DFT results

Within r2SCAN, Li1 Ru1 Ti2 (space group Fm-3m) is found to have a density of 5.74 g/cm³, an energy above competing phases of 150 meV/atom and a states at Fermi level of 0.76 per eV per atom. Bi1 Nd2 O2 (space group I4/mmm) was studied in PBEsol, where its density equals 8.06 g/cm³ and its states at Fermi level equals 0.14 per eV per atom. Within G0W0 from r2SCAN, ordered In0.8Ga0.2P (space group I-4) (start: r²SCAN) is found to have an excess of the least direct gap over the band gap by G0W0 from r2SCAN of 0.00 eV. Within HSEsol, Ag3HgPO4 (space group C2) is found to have a calculated band gap of 0.59 eV.